Task: estimate the r²SCAN result for Ge on Si's site next to a vacancy of O in α-quartz SiO2 in P3221 (charge 0, atom: Si with 3 O at 1.60 to 1.62 Å and 1 Ge at 2.45 Å, 1.4 Å from the defect).
Answer: QTAIM atomic charge of Si in the ground state 2.77 e and Bader charge difference Δq of Si (defective minus pristine crystal) -0.49 e